rhombohedral Sb (R3̄m), +2.4% biaxial strain in the (0001) plane / DFT (PBEsol) (remark: doubtful: the k-mesh, or the interpolation on it, may be too coarse) / density of states within about 0.2 eV of the Fermi level 0.093 states/eV per atom
Ba₂O₆SnTi (P4/mmm), at 2 GPa / DFT (r2SCAN) / volume 13.3 Å³ per atom
Cd2Nb (Fddd), on the lattice of Mg2Nb / DFT-LDA / density of states within about 0.4 eV of the Fermi level 0.701 states/eV per atom
C₂HfTi (P4/mmm) / DFT (PBEsol) / elastic constant C33 549.9 GPa / elastic constant C44 172.8 GPa / Poisson's ratio (Hill average) 0.204 / longitudinal speed of sound in a polycrystal 7.375 km/s / transverse speed of sound in a polycrystal 4.497 km/s / elastic Debye temperature 661.4 K
CoFe (Pmm2), -3% biaxial strain in the (001) plane / DFT (PBEsol) / lattice constant a 2.699 Å / lattice constant b 3.835 Å / lattice constant c 8.079 Å / density 9.117 g/cm³ / mean distance to the nearest neighbour 2.345 Å / shortest distance from Co to its first shell of neighbours 2.345 Å [experimental value: unstrained CoFe (phase not stated): density = 8.3 g/cm³ (Permendur, nominal 50% Co)]
Ta8CN7 (Pm), +3% uniaxial strain along [100] / DFT (r2SCAN) / density of states within about 0.4 eV of the Fermi level 0.244 states/eV per atom / energy relative to the unstrained cell 9.678 meV/atom / uniaxial stress, positive in tension 7.942 GPa
ReS₂Se₂Ti (P6̄m2) / PBE+D3(BJ) / density 6.589 g/cm³ / mean distance to the nearest neighbour 2.467 Å / lattice constant a 3.329 Å / lattice constant c 11.98 Å / mean distance from the Ti site to its 6 nearest neighbours 2.530 Å
CuSn₃ (C2/m) / WC / density of states within about 0.2 eV of the Fermi level 0.424 states/eV per atom